formula, space group, theory, result
CrNi₁₂Ga₃, P4/mmm, r2SCAN meta-GGA, resistivity times mean free path along worst axis 35.5 ×10⁻¹⁶ Ω m²; spin polarisation of current 25 %
NaAlW₂O₈, C2/c, r2SCAN meta-GGA, elastic constant (C11) 154 GPa; elastic constant (C12) 43.0 GPa; elastic constant (C13) 27.3 GPa; elastic constant (C22) 63.7 GPa; elastic constant (C23) 32.6 GPa; elastic constant (C33) 43.8 GPa